Calculated properties

Within HSE06 hybrid DFT, Hg1 K4 Sb2 (space group #166) is found to have a formation energy of -0.52 eV per atom. Within r2SCAN meta-GGA, RuGaAl (space group P4/nmm) is found to have a formation energy of -0.56 eV per atom. Br1 F1 Ra1 (space group #129) was studied in r2SCAN meta-GGA, where its net magnetic moment equals 0.00 μB per atom. Within r2SCAN meta-GGA, θ-CuGa2 is found to have a phonon-limited resistivity at 300 K along the best direction of 6.56 μΩ cm. Se4 Ti1 Zr1 (space group #74) was studied in r2SCAN+rVV10, where its formation energy equals -1.41 eV per atom. Within r2SCAN meta-GGA, Ag1 Mg1 Pd2 (space group #225) is found to have a resistivity at 300 K of a square wire 8 nm wide in r2SCAN of 33.0 μΩ cm. Within r2SCAN+D4, Br3 I2 Li5 (space group #36) is found to have a lowest optical vibration of 20 cm⁻¹, a highest vibration at Γ, with the longitudinal shift of 369 cm⁻¹, a total width of the hyperbolic ranges of 59 cm⁻¹ and a lowest polar vibration of 252 cm⁻¹. Au1 Cs3 I5 Li1 (space group #8) was studied in r2SCAN+rVV10, where its volume equals 41.2 Å³ per atom. Within r2SCAN meta-GGA, ScIr2In (space group Fm-3m) is found to have a formation energy of -0.73 eV per atom. α-GeSe (space group Pnma) was studied in r2SCAN+rVV10 with independent particles and r2SCAN+rVV10's gap, where absorption reaches 1 per μm, where its photon energy at which absorption reaches 1 per μm equals 1.54 eV. Within r2SCAN+rVV10, Si4(OH)5F11 (space group P1) is found to have a formation energy of -2.65 eV per atom. alpha-OsP4 was studied in evGW0 from r2SCAN, where its least direct gap by evGW0 equals 1.51 eV. When OsP4 (h, triclinic, P-1) is measured, the band gap is 0.6 eV (powder, 450 to 500 K, thermal gap, twice the resistivity activation energy, resistivity vs temperature).